Calculated properties

Formula, Space group, expt., Theory, B0 [GPa]
osmium selenide Os2Se5, No. 12, -, DFT (PBEsol), 45
In2GaPSb2, No. 119, -, PET-OMAD-S (machine-learned potential), 50
ordered IrSn0.5Ge0.5Te4, No. 2, -, DFT (PBEsol), 54
lanthanum oxide LaO, No. 225, -, PET-OMAD-S (machine-learned potential), 135
cesium lithium bismuth antimonide Cs2Li4BiSb, No. 25, -, DFT (PBEsol), 16
fcc Cu, -, bulk modulus 140 GPa (cold-drawn), DFT (r2SCAN), 161
ordered Cs0.5K0.5HI2, No. 97, -, vdW-DF-cx, 11
Ti-Pt-Ni-Ga compound Ti3Pt2NiGa3, No. 189, -, PET-OMat-S (machine-learned potential), 145